formula  case  functional  remark  C_Q (e²qQ/h) of ¹⁷O [MHz]  EFG tensor asymmetry
amorphous phase of InGaZnO4 (270 K/ps quench)  O atom (bonded to 1 In and 3 Zn; 3.05 Å from the defect) at interstitial H (charge -1; as H on metal; nearest metals Ga at 1.8 Å, Zn at 1.8 Å, Zn at 2.0 Å, Ga at 2.7 Å and In at 3.5 Å)  r²SCAN  such values missed their lab check; a learned potential made the glass; usually not the lowest form at this charge  2.22  0.39